DFT results

When the reaction HBr(g) → Br(surface) + 1/2 H2(g) on bare buckled-dimer Si(100), p(2×2) cell, following bromine adsorption to 6.8 × 10¹⁴ cm⁻² (1.18 nm^2 surface supercell) is calculated with RPBE//r²SCAN+rVV10 (remark: r2SCAN+rVV10 missed its lab check on metals), the mean reaction energy (from zero up to this coverage) is -1.44 eV. We ran rev-vdW-DF2//r²SCAN+rVV10 on the reaction S(g) → S(surface) on initially bare Cu(110), after adsorbing 16.7 S per nm² (0.72 nm² cell) (remark: r2SCAN+rVV10 missed its lab check; a rebuilt layer, which a real surface needn't reach) and found that its mean reaction energy (from zero up to this coverage) is -4.03 eV. We ran r²SCAN+rVV10 on the reaction Cl(g) → Cl(surface) on Cl adsorbed on clean Al(110), coverage 1.1 nm⁻² (0.90 nm^2 surface supercell) (remark: this method missed its lab check) and found that its mean reaction energy (from zero up to this coverage) is -3.88 eV. We ran RPBE//r²SCAN+rVV10 on the reaction OH(surface) + 1/2 F2(g) → F(surface) + 1/2 O2(g) + 1/2 H2(g) on amorphous HfO2 with 6.7 OH per nm², after replacing 3.3 OH per nm² by F (1.20 nm² cell) (remark: not checked against measurements; a rebuilt layer, which a real surface needn't reach; one patch of a glass that a learned potential made) and found that its mean reaction energy (from zero up to this coverage) is -0.96 eV.